Computed values

| Formula | Symmetry | System | Method | Result |
|---|---|---|---|---|
| Y3Au | Pnma | - | PBEsol | D_calc 7.02 g/cc; decomposition energy (negative if stable) 26 meV/atom; total DOS at the Fermi energy 0.87 per eV per atom |
| CrCd16Sn15As24P8 | P1 | - | r2SCAN+rVV10 | volume 27 Å³/atom |
| Sc6Ru5Zn | Immm | - | r2SCAN | volume 17 Å³/atom |
| Mg8InSb7F40 | P1 | - | r2SCAN | net magnetization 0.0 μB per atom |
| TbIrIn | P-62m | - | r2SCAN | D_calc 12.13 g/cc; decomposition energy (negative if stable) -12 meV/atom; total DOS at the Fermi energy 0.62 per eV per atom |
| AuGa | Pnma | (011) surface | r2SCAN | molecular CO2 adsorption energy (DFT, r2SCAN) -0.10 eV |
| ScSeS | P-1 | - | HSE06 | computed minimum vertical gap between the valence and conduction bands 1.99 eV |
| Cu2HgSiSe4 | Pmn21 | - | r2SCAN | computed energy band gap 0.3 eV |
| AgAuTeS3 | P21/m | - | r2SCANh | ΔE_f -0.1 eV/atom |
| Nd2MgSe4 | Fd-3m | (210) surface | r2SCAN+rVV10 | surface energy γ 0.7 J/m^2 |
| LaGd2Ni9 | R-3m | (01-15) surface | r2SCAN | work function 3.4 eV |
| Sc4GeSe3 | Pm-3m | neutral Sc vacancy, Sc-rich | r2SCAN+rVV10 | ΔE_f 0.8 eV |
| CaAgIn4 | Cmcm | (100) surface | r2SCAN | surface energy γ 0.6 J/m^2 |
| CuTaO3 | C2/m | temperature: 1600 | PET-MAD | max(α_a, α_b, α_c) − min(α_a, α_b, α_c) for 300–1600 K (MD, universal ML potential) 8.5 ×10⁻⁶ K⁻¹ |
| CaGeF6 | R-3 | - | HSE06 | computed minimum vertical gap between the valence and conduction bands 9.03 eV |
| Bi3In4S10 | P-1 | - | r2SCAN+rVV10 | formation energy of a surface S vacancy 1.17 eV |
| α-germanium nitride | - | Al atom occupying a Ge lattice site | the study of a defect (r2SCAN, against HSE06's band edges, with one trapped carrier's self-interaction removed) | E_f(defect) at E_F = (E_V + E_C)/2 for the most favorable chemical potentials 0.55 eV |
| MgAl2Te2S2 | R-3m | - | HSE06+D3 | net magnetization 0.0 μB per atom |
| HgBe2Se3 | Fdd2 | - | r2SCAN+rVV10 | net magnetization 0.0 μB per atom |
| LiCe3S6 | Cmc21 | - | r2SCAN+rVV10 | compression modulus 66 GPa |
| ZrIr2Si2 | P4/nmm | - | r2SCAN | compression modulus 223 GPa |
| FeVTe3 | P21/m | - | r2SCAN+rVV10 | net magnetization 0.0 μB per atom |
| Ti4Rh3 | R-3 | neutral Rh vacancy, Rh-rich | r2SCAN | ΔE_f 2.3 eV |
| HfGeAs | P4/nmm | - | r2SCAN | compression modulus 122 GPa |